Calculated properties

compound  symmetry  case  theory  remark  result  observed
Cu7GaSi2  I4/mmm  lead-for-gallium substitution (Pb_Ga), substitution level 1/5  vdW-DF2  -  DOS within ~0.4 eV of E_F 0.302 states/eV per atom  -
(11-20) CdHgTe2 surface  P3m1  11.5 Å thick  r2SCAN+rVV10  -  VBM depth below vacuum 5.4 eV  -
Mo2SSeTe2  -  sheet  HSE06+SOC  -  theoretical largest energy gap near the Fermi level 1.666 eV; theoretical energy separation between the highest filled and lowest empty states 1.666 eV  -
Cu7Al6  R-3m  -  DFT-PBEsol  -  DOS within ~0.4 eV of E_F 0.291 states/eV per atom  -
Y4TeSe2  R-3m  phosphorus-for-selenium substitution (P_Se), dopant: P, 25%  DFT (r2SCAN)  -  DOS within ~0.4 eV of E_F 0.588 states/eV per atom  -
Ca2Pd4Ga3Sb  P-4m2  neutral palladium vacancy (V_Pd) (site 2 of 3), simulation box of 30 atoms  AM05  -  DOS within ~0.4 eV of E_F 0.436 states/eV per atom  -
BaSr3Si6  Amm2  -  GAM  -  DOS within ~0.4 eV of E_F 0.481 states/eV per atom  -
(110) RhCoNiAl3 surface  P4mm  8.2 Å thick  DFT (r2SCAN)  -  theoretical VBM–CBM gap 0.0 eV  -
SnO (tin monoxide)  Pca21  two-dimensional (2D) nanosheet, 1 monolayer  rVV10  -  VBM depth below vacuum 5.4 eV  SnO (P4/nmm): ionisation energy = 4.65 eV (film, p-type, measured in air, photoelectron spectroscopy in air)
wolframite-type GaTaO4  P2/c  (001) surface, 7.4 Å film  DFT (r2SCAN)  -  surface formation energy 1.6 J m⁻²  -
KNaTeBr6  P312  neutral lithium at an interstitial site (Li_i), simulation box of 27 atoms  hybrid DFT (HSE06)  -  theoretical largest energy gap near the Fermi level 2.676 eV; theoretical energy separation between the highest filled and lowest empty states 0.000 eV; total spin moment m_s of the cell 1 μ_B; largest local magnetic moment (spin contribution) 0.146 μ_B  -
GeSnO4  I41md  -  DFT-PBEsol  -  maximum zone-centre vibrational frequency of the computational cell 797.4 cm-1  -
AgCdHgAlS4  Ama2  -  DFT (r2SCAN)  -  electron effective mass m* 0.19 mₑ  -
SrMg2H6  P-31m  -  CAM-B3LYP  -  theoretical largest energy gap near the Fermi level 7.120 eV; theoretical energy separation between the highest filled and lowest empty states 7.120 eV  -
V3Ir4Al8  Pm-3m  neutral V vacancy, 30-atom cell  DFT (r2SCAN)  -  mean outward displacement of first-shell atoms from the defect site -0.109 Å; maximum displacement of a host atom from its unrelaxed position 0.114 Å  -
WMo3Ge5Si3  P4mm  neutral tungsten vacancy (V_W), vs. pure elements, 48 atoms/cell  r2SCAN-L  doubtful: it includes the strain energy of another functional's geometry  formation energy 2.5 eV  -
RuRh3  P4/mmm  (110) surface, 7.5 Å film  DFT (r2SCAN)  -  average nearest-neighbor distance ⟨d_NN⟩ 2.581 Å; separation of the film's two opposite outermost atomic planes 5.603 Å; separation of the closest pair of atoms 2.527 Å  -
Li2NiO2  -  (0001) thin film, with a thickness of about 10 Å  HSE12  -  largest local magnetic moment (spin contribution) 1.710 μ_B  -
Fe4PtPd  F-43m  gold-for-iron substitution (Au_Fe), substitution level 1/16  DFT (r2SCAN)  -  substitution energy 1.0 eV  -
Ba2PtAl2  R-3m  (11-20) surface, 4.3 Å film  hybrid DFT (HSE06)  -  vacuum work function 2.4 eV  -
Ga7P2As5  I-4m2  bismuth-for-arsenic substitution (Bi_As) (site 3 of 3), substitution level 1/10  AM05  doubtful: it includes the strain energy of another functional's geometry  substitution energy 1.3 eV  -
MgPd3P  P-1  neutral Pd-on-P antisite, 30-atom cell  DFT (r2SCAN)  -  mean outward displacement of first-shell atoms from the defect site 0.208 Å; maximum displacement of a host atom from its unrelaxed position 0.825 Å  -
Zn3V2O8  Cmce  Sn substituting for V, 1 in 4  DFT (r2SCAN)  -  lattice constant a 6.064 Å; lattice parameter b 11.67 Å; lattice constant c 8.341 Å; average nearest-neighbor distance at the 4-coordinate dopant site 1.964 Å; ΔV/V (per-atom volumes) 2.537 %  -
Cu5Au3In  Imm2  -  DFT (r2SCAN)  -  DOS within ~0.4 eV of E_F 0.298 states/eV per atom; alloy formation enthalpy from the I4/mmm parent compounds Cu8In and Au8In -26.55 meV/atom  -
indium monotelluride-II  -  platinum-for-indium substitution (Pt_In), substitution level 1/16  vdW-DF3-opt2  doubtful  substitution energy 0.4 eV  -
(100) Ni8P surface  I4/mmm  10.9 Å thick  DFT-PBEsol  -  net spin moment 0.3 μ_B/atom  -
HfSn2S3Se3  P3m1  arsenic-for-sulfur substitution (As_S) (site 2 of 3), substitution level 1/12  r2SCAN+rVV10  doubtful: the moment doesn't fit the electron count, so bands are partly filled on this k-mesh  total spin moment m_s of the cell 0.787 μ_B; largest local magnetic moment (spin contribution) 0.173 μ_B  -
stannite CZTSe  -  -  hybrid DFT (HSE06)  -  theoretical energy separation between the highest filled and lowest empty states 0.714 eV  -
(10-10) Mg3PdGa2Al3 surface  P-62m  17.8 Å thick  DFT-PBEsol  -  vacuum work function 4.0 eV  -
ZrMo3S5Te3  P3m1  phosphorus-for-sulfur substitution (P_S) (site 4 of 5), substitution level 1/20  r2SCAN+D3(BJ)  -  lattice constant a 3.357 Å; lattice constant c 26.11 Å; average nearest-neighbor distance at the 3-coordinate dopant site 2.481 Å; ΔV/V (per-atom volumes) 0.298 %  -
(110) L21 HfPd2Sn surface  -  6.9 Å thick  DFT-PBEsol  -  surface formation energy 1.5 J m⁻²  -
Nb2AsP  Cm  -  DFT (r2SCAN)  -  lattice constant a 12.10 Å; lattice parameter b 3.389 Å; lattice constant c 6.810 Å  -